{"compound": "clean (110) surface of tungsten", "system": "reaction Hf(NMe2)4 → C8H23HfN4* + H* (by C-H scission; Hf(NMe2)4 = tetrakis(dimethylamido)hafnium) at a full inhibitor layer of butyl(dimethylamino)dimethylsilane (bound by SiMe2(nBu)(NMe2) → SiC8H20N* + ½ H2; 2.0 per nm²), less one molecule per cell,, 1.48 nm² cell", "method": "optB88-vdW//r2SCAN+rVV10", "remark": "not checked against measurements; other bonds change too", "energy of the adsorbed products relative to the separated reactants [eV]": -1.42}
{"compound": "a-HfO2 with an OH site density of 6.7 sites/nm²", "system": "reaction O-H* + HfI4 → O-HfI3* + HI at a full inhibitor layer of acetylacetone (enol) (bound by Hacac + OH* → C5H7O2* + H2O; 3.3 per nm²), 1.19 nm² cell", "method": "optB88-vdW//r2SCAN+rVV10", "remark": "not checked against measurements; a surface atom is drawn up, over an unknown barrier; one patch of a glass that a learned potential made", "energy of the adsorbed products relative to the separated reactants [eV]": -0.27, "reaction energy including product desorption, relative to the separated reactants [eV]": 0.17}
{"compound": "reaction P2* → 2 P* on Si-terminated Mo3Si(110)", "method": "optB88-vdW//rev-vdW-DF2", "remark": "not checked against measurements; a bond is so stretched that an adsorbate may be little more than its pieces", "energy change of the surface reaction, each species adsorbed on its own [eV]": -0.22}
{"compound": "clean (110) surface of molybdenum", "system": "reaction Mo(cht)(CO)3 → Mo(cht)(CO)2* + CO* (Mo(cht)(CO)3 = tricarbonyl(cycloheptatriene)molybdenum) at a full inhibitor layer of 3-hexyne (bound by hexyne → C6H9* + ½ H2; 3.3 per nm²), less one molecule per cell,, 1.54 nm² cell", "method": "r2SCAN+rVV10", "remark": "not checked against measurements; a spectator ligand has slipped on or left its metal", "energy of the adsorbed products relative to the separated reactants [eV]": -3.09}
{"compound": "SiOCH, modeled as methylated amorphous SiO2 with 2.8 Si-CH3 and 1.4 OH per nm²", "system": "reaction O-H* + SiH(NMe2)3 → O-SiH(NMe2)2* + HNMe2 (SiH(NMe2)3 = tris(dimethylamino)silane), 1.45 nm² cell", "method": "rev-vdW-DF2//r2SCAN+rVV10", "remark": "not checked against measurements; one patch of a glass that a learned potential made; the slab may have a lower form", "reaction energy including product desorption, relative to the separated reactants [eV]": -0.94}
{"compound": "splitting of chemisorbed CF2C(O)CC(CF3)O into adsorbed CF3C(O)CC(CF)O and a fluorine adatom on Al-terminated θ-CuAl2(001)", "method": "RPBE//rev-vdW-DF2", "remark": "not checked against measurements; the surface itself rearranges", "energy change of the surface reaction, each species adsorbed on its own [eV]": -1.93}
{"compound": "elementary step *Al(N(CH3)2)2F → *Al(N(CH3)2)F + *N(CH3)2 over the Al–Ir-terminated IrAl (110) facet", "method": "RPBE//rev-vdW-DF2", "remark": "this method puts whole depositions too far uphill", "energy change of the surface reaction, each species adsorbed on its own [eV]": 0.18}
{"compound": "clean (111) surface of rhodium", "system": "reaction BuSH → SBu* + H* (by S-H scission; BuSH = butanethiol), 0.99 nm² cell", "method": "r2SCAN+rVV10", "remark": "not checked against measurements; r2SCAN+rVV10's magnetism here may be an artefact", "ΔE_rxn (separated reactants → adsorbed products, surface annealed) [eV]": -3.16}
{"compound": "the reaction Nb(CH3)Cl2* → NbCl2* + CH3* on Si-terminated NbSi2(10-12)", "method": "RPBE//rev-vdW-DF2", "remark": "this method puts whole depositions too far uphill; the surface itself rearranges", "energy change of the surface reaction, each species adsorbed on its own [eV]": -0.10}
{"compound": "the reaction BH2* → BH* + H* on Co(0001)", "method": "rev-vdW-DF2", "remark": "not checked against measurements", "energy change of the surface reaction, each species adsorbed on its own [eV]": -0.08}
{"compound": "the reaction Al(N(CH3)2)2Cl* → Al(N(CH3)2)Cl* + N(CH3)2* on Al-terminated RuAl(100)", "method": "RPBE//rev-vdW-DF2", "remark": "this method puts whole depositions too far uphill", "energy change of the surface reaction, each species adsorbed on its own [eV]": 0.59}
{"compound": "dissociation of adsorbed CH2C(CH2)O into adsorbed CH2C(CH)O and H on Cu(111)", "method": "optB88-vdW//rev-vdW-DF2", "remark": "not checked against measurements", "energy change of the surface reaction, each species adsorbed on its own [eV]": 1.13}